Computed values

## Mg-substituted polar orthorhombic Hf0.5Zr0.5O2 with Mg on 3.12% of cation sites and 1.56% of the O sites vacant to compensate it, film orientation (001), +3% biaxial strain, Zr16Hf15MgO63 simulation cell, one quasi-random structure
r²SCAN+rVV10 results
Mg effective coordination number: 5.0
mean bond distance of Mg to its bonded neighbours: 2.082 Å
Hf effective coordination number: 6.4
mean bond distance of Hf to its bonded neighbours: 2.138 Å
Zr effective coordination number: 6.4
mean bond distance of Zr to its bonded neighbours: 2.154 Å

## Mg-substituted polar orthorhombic ZrO2 with Mg on 3.12% of cation sites and 1.56% of the O sites vacant to compensate it, epitaxially strained to the (001) plane of the polar phase at -2% biaxial strain, in its own lowest-energy orientation, single Zr31MgO63 SQS
r²SCAN+rVV10 results
Mg effective coordination number: 5.5
mean bond distance of Mg to its bonded neighbours: 2.108 Å
Zr effective coordination number: 6.6
mean bond distance of Zr to its bonded neighbours: 2.140 Å
O effective coordination number: 3.4
mean bond distance of O to its bonded neighbours: 2.138 Å